Crystal & Space group & System & Method & Remark & Result \\
\hline
tetragonal RuRh$_2$Pt & I-4m2, #119 & - & PBEsol & - & elastic Debye temperature 475.1 K \\
orthorhombic SnSiC & Imm2, #44 & same cell size and shape as GeSiC & PET-OMat-S (machine-learned potential) & - & lowest optical phonon at the zone centre (negative if imaginary) 70.19 cm⁻¹ \\
tetragonal ordered Y$_2$Si$_{0.5}$Ge$_{0.5}$S & I-4m2, #119 & - & r2SCAN & - & lattice constant a 5.714 Å; lattice constant c 11.46 Å; density 4.619 g/cm³; mean distance to the nearest neighbour 2.857 Å \\
trigonal HfZr$_2$SiC$_4$ & P3m1, #156 & (11-20) in-plane biaxial strain of +1.5% & r2SCAN & - & strain normal to the (11-20) plane -1.255 % \\
L12 Pt$_3$In & - & - & LDA & - & lowest optical phonon at the zone centre (negative if imaginary) 104.8 cm⁻¹ \\
cubic IrPt$_3$Si$_8$ & Pm-3m, #221 & - & LDA & - & lowest optical phonon at the zone centre (negative if imaginary) 105.2 cm⁻¹ \\
rhombohedral LiK$_2$BiI$_6$ & R3, #146 & - & PET-MAD-S 1.6 (machine-learned potential) & - & elastic constant C11 16.52 GPa; elastic constant C12 10.62 GPa; elastic constant C13 3.52 GPa; elastic constant C33 8.79 GPa; elastic constant C44 1.86 GPa \\
SnSiSe3 & R-3 & - & AM05 & - & energy of formation -0.3 eV per atom \\
VNO2F6 & Cmmm & - & optPBE-vdW & without LO-TO splitting & top optical phonon 2415 cm⁻¹ \\
LiCaP & P-62m & - & PBEsol & - & bulk modulus 53 GPa \\
orthorhombic CsKAgF$_5$ & Pmmm, #47 & - & LDA & - & bulk modulus 30 GPa \\
trigonal ZrSiC$_2$ & P3m1, #156 & - & SCAN+rVV10 & - & volume 13 Å³ per atom \\
tetragonal Si$_5$CGe$_4$ & I-4m2, #119 & - & PET-OMAD-S (machine-learned potential) & - & shear modulus (Hill average) 53.03 GPa; Young's modulus (Hill average) 133.4 GPa; elastic constant C11 169.5 GPa; elastic constant C12 43.10 GPa; elastic constant C13 63.60 GPa; elastic constant C33 146.9 GPa \\
orthorhombic ZnGeO$_3$ & Amm2, #38 & - & r²SCANh & doubtful: it includes the strain energy of another functional's geometry & energy relative to the R-3 structure 76.94 meV/atom \\
Sr2MgZn & P4mm & - & HSE06 & - & bulk modulus 19 GPa \\
cubic Ni$_3$AuIn$_4$ & Im-3m, #229 & - & RPA@r²SCAN & - & energy of formation -0.1 eV per atom \\